First-principles data

Task: estimate the LAK on r2SCAN geometries result for Zr_Mg-doped MgZnO2 (Pmc21) at 12.5% site fraction, 2.6×10²¹ Zr/cm³ (ordered alloy, periodic neutral dopants, undoped r2SCAN lattice parameters, site sym. m, w/o SOC) (remark: not checked against measurements; the host is distorted throughout the cell; another form is close in energy, and other methods may prefer it).
Answer: theoretical mean energy of the lowest impurity band in the gap (above the valence band edge) 0.11 eV, theoretical bottom of the lowest impurity band in the gap (above the valence band edge) 0.03 eV, theoretical top of the lowest impurity band in the gap (above the valence band edge) 0.17 eV, filling of the lowest impurity band in the gap 100 %, share on Zr of the lowest impurity band in the gap 0.0 % and share on Zr's neighbors of the lowest impurity band in the gap 3 %